DFT results

Li3MgO [Pm-3m] was studied in OFR2, where its DOS within ~0.2 eV of EF equals 0.459 states/eV per atom.